Computed values

[PET-OMat-S (machine-learned potential)] Ti3IrRh2 (P4/mmm), Nb_{Ti} defect (next to 8 Rh and 4 Ti), 1 in 12: substitution energy E_sub = 0.87 eV
[PBEsol] InGa6AlN8 (P3m1), neutral N interstitial, 48-atom cell: total magnetic moment per cell = 1 μ_B, maximum atom-resolved spin moment = 0.223 μ_B
[HSE06] ordered GaP0.75As0.25 (I-42m), Si_{As} defect, 1 in 4: calculated widest DOS gap near the Fermi level E_F = 1.785 eV, calculated energy gap between occupied and unoccupied states = 0.000 eV; vs lab value: GaP0.75As0.25 (alloy, F-43m): band gap = 2.12 eV (300 K, indirect, single-crystal epitaxial film, optical measurement)
[r²SCAN] La8AsTe4S3 (R-3m), neutral La vacancy (next to 1 As, 2 S and 3 Te), 32-atom cell, from the pure elements: defect formation enthalpy ΔH_f = 2.63 eV